First-principles data

compound & case & method & remark & net Bader charge of the carbon atom in the ground state [e] & QTAIM charge of C in the presence of the core hole, including the hole's charge [e] & gain in QTAIM electron population of the adsorbate due to the core hole (exaggerates the charge transfer) & initial-state ΔBE(C 1s) range across like atoms (max − min) [eV] \\
\hline
low-cristobalite SiO$_2$ (101) facet terminated by single silanols at 4.9/nm² & C atom (in C5H9N2, which has no bond to the surface; bonded to 3 H and N; one of 2 alike) of reacted 1,3-dimethylimidazol-2-ylidene (turned into C5H9N2 (with H from the slab, with no bond to the surface)), coverage 0.61 per nm² & r2SCAN on r2SCAN+rVV10 geometries & other products may be lower & 0.33 & -0.77 & 0.08 & 0.27 \\